* CaSr₂F₆ [Immm], +1.2% biaxial strain in the (001) plane: DFT-PBEsol volume 15.2 Å³/atom
* Mo₃WSe₃Te₅ [Pm], -3% biaxial strain in the (001) plane: DFT-r2SCAN density of states within about 0.4 eV of the Fermi level 0.250 states/eV per atom
* rhombohedral gallium fluoride, on the lattice of AlF3: HSE06@PBE calculated smallest direct gap 7.268 eV [experimental value: unstrained GaF3 (R-3c): band gap 9.8 eV]
* vacancy-ordered double perovskite rubidium hexachlorostannate, -3% uniaxial strain along [110]: DFT-PBEsol energy relative to the unstrained cell 1.767 meV/atom, uniaxial stress, positive in tension -0.709 GPa
* Ti₃HfN₄ [C2/m]: DFT-r2SCAN shortest distance from N to its first shell of neighbours 2.087 Å, longest distance from N to its first shell of neighbours 2.228 Å
* NbSSe, 2D slab, +0.5% biaxial strain in its plane: PET-OMat-S (machine-learned potential) energy relative to the unstrained cell 0.644 meV/atom, mean in-plane stress, positive in tension 0.595 N/m
* WSeTe, sheet, +1% biaxial strain in its plane: PET-OMat-S (machine-learned potential) lowest optical phonon at the zone centre (negative if imaginary) 135.7 cm⁻¹
* HfSSe [P3m1]: PET-OMat-S+D3(BJ) (machine-learned potential) lowest optical phonon at the zone centre (negative if imaginary) 99.85 cm⁻¹
* WVS2Te2 [P-6m2]: PBE+D3(BJ) volume 20.1 Å³/atom
* HgCdSSe [Pmm2]: LAK formation energy -0.47 eV/atom
* Zr₂LaKO₆ [Pmm2]: revPBE (remark: doubtful: it includes the strain energy of another functional's geometry) formation energy -3.04 eV/atom
* Sn₂NaAs₂ [R3̄m]: DFT-PBEsol formation energy -0.25 eV/atom